| formula | case | theory | remark | desorption energy of the etch product [eV] |
|---|---|---|---|---|
| fivefold site on the (01-12) surface of GaF3 | reaction Ga(CO)2* + 3 F* → Ga vacancy + GaF3(CO)2(g) at a top Ga atom (originally bonded to 5 F), lateral cell area of 2.01 nm² | ωB97M-V//r2SCAN+rVV10 | not checked against measurements; a state may be metastable | 2.93 |
| α-AlF3(01-12) with one extra AlF3 formula unit | reaction Al(tfac)2* + F* → AlF(tfac)2(g) (tfac = trifluoroacetylacetonate) at the added Al atom (originally bonded to 5 F), lateral cell area of 1.92 nm² | HSE06-D3(BJ)//r2SCAN+rVV10 | not checked against measurements | 3.40 |